DFT results

Ba2Ag4SbAs3 (P-4m2); r2SCAN; Ag–As nearest-neighbor distance: 2.60 Å; Ag–Sb nearest-neighbor distance: 2.80 Å; Ba–As nearest-neighbor distance: 3.48 Å
Na3Sm2TmS6 (C2/m); r2SCAN; Tm–S nearest-neighbor distance: 2.72 Å; Sm–S nearest-neighbor distance: 2.80 Å; Na–S nearest-neighbor distance: 2.90 Å
Na3Ba4Mg (P4/mmm); r2SCAN; Ba–Mg nearest-neighbor distance: 3.81 Å; Na–Ba nearest-neighbor distance: 4.08 Å
In3SeCl7 (P3m1); r2SCAN+rVV10; In–Cl nearest-neighbor distance: 2.54 Å; In–Se nearest-neighbor distance: 2.61 Å
K2SnAs2S6 (P-3); r2SCAN+rVV10; As–S nearest-neighbor distance: 2.26 Å; Sn–S nearest-neighbor distance: 2.57 Å; K–S nearest-neighbor distance: 3.22 Å
Pt2AuZn5 (I4/mmm); r2SCAN; Pt–Zn nearest-neighbor distance: 2.59 Å; Au–Zn nearest-neighbor distance: 2.70 Å
Y6BiP2Te3 (C2/m); r2SCAN+rVV10; Y–P nearest-neighbor distance: 2.76 Å; Y–Bi nearest-neighbor distance: 3.02 Å; Y–Te nearest-neighbor distance: 3.02 Å
LaAg10Zn2 (Fmmm); r2SCAN; nearest-neighbour spacing d(Ag–Ag): 2.68 Å; nearest-neighbour spacing d(Zn–Zn): 2.68 Å; Ag–Zn nearest-neighbor distance: 2.69 Å; La–Ag nearest-neighbor distance: 3.33 Å